Simulation summary

When a neutral N interstitial in WC-type NbN in P-6m2 (36-atom cell) is calculated with GGA-PBEsol, the largest shift of a host atom is 0.684 Å.
We ran GGA-PBEsol on neutral interstitial tin in ordered Sn$_{0.0625}$Ge$_{0.9375}$ in P3m1 (48-atom supercell) and found that its largest shift of a host atom is 2.104 Å.
We ran r2SCAN meta-GGA on neutral hydrogen in an interstitial position in intermetallic MgGa$_3$ in P6$_3$/mmc (24-atom supercell) and found that its largest shift of a host atom is 0.502 Å.
We ran r2SCAN meta-GGA on neutral interstitial carbon in TiNbAlC (titanium niobium aluminum carbide) in P$\bar{3}$m1 (32-atom supercell) and found that its largest shift of a host atom is 0.117 Å.
We ran r2SCAN meta-GGA on neutral lithium in an interstitial position in ordered Sc$_{0.75}$In$_{0.25}$N in Pmmm (32-atom supercell) and found that its largest shift of a host atom is 0.242 Å.
We ran GGA-PBE on neutral hydrogen in an interstitial position in BaPdF$_4$ (barium palladium fluoride) in I4/mcm (24-atom supercell) and found that its largest shift of a host atom is 0.409 Å.
When neutral interstitial scandium in Sc$_2$InGaO$_6$ (scandium indium gallium oxide) in R3 (40-atom supercell) is calculated with GGA-PBEsol, the largest shift of a host atom is 0.657 Å.
We ran GGA-PBE on a neutral oxygen interstitial defect (O_i) in Zn4SSeTe2 in Cm (32-atom cell) and found that its largest shift of a host atom is 0.793 Å.